First-principles data

Crystal, System, Theory, Remark, Result
h-BN, "(V_N + Be_B) complex, at the measured lattice, charge -2, atom: B with 2 N at 1.51 to 1.58 Å, 1 B at 1.92 Å and 1 Be at 2.10 Å, 1.2 Å from the defect", r²SCAN ΔSCF, "such values missed their lab check, which had only other elements", change in boron 1s binding energy from its perfect-crystal value -3.50 eV; initial-state B 1s binding-energy shift with respect to the pristine crystal -2.00 eV; ΔE_B(B 1s) due to final-state effects (vs. the pristine host) -1.50 eV
(101) face of alpha-cristobalite SiO2 carrying 4.9 hydroxyls per square nanometre as single silanols, "B atom (in BBr2; bonded to 2 Br, and to O of the surface) of the adsorbed product of the step O-H* + BBr3 → O-BBr2* + HBr, coverage 0.61 per nm²", r²SCAN ΔSCF on r²SCAN+rVV10 geometries, not checked against measurements; the product may have lower forms, ΔBE(B 1s) vs. gas-phase BBr3 (reference B bonded to 3 Br) -0.45 eV; initial-state contribution to the B 1s core-level shift relative to B bonded to 3 Br in gas-phase BBr3 -0.22 eV; final-state effect on the B 1s core-electron binding energy shift from B bonded to 3 Br in gaseous BBr3 -0.23 eV
H:Si0.5Ge0.5(100)-(2×1) with both atoms of every dimer singly H-terminated, "B atom (in BCl2; bonded to 2 Cl, and to Si of the surface) of the adsorbed product of the step Si-H* + BCl3 → Si-BCl2* + HCl, coverage 0.82 per nm²", HSE06 ΔSCF on r²SCAN+rVV10 geometries, "not checked against measurements; one random arrangement of the alloy; the product may have lower forms; less sure, as electrons probably drifted into a level that the hole pulls down", ΔBE(B 1s) vs. gas-phase BCl3 (reference B bonded to 3 Cl) -4.22 eV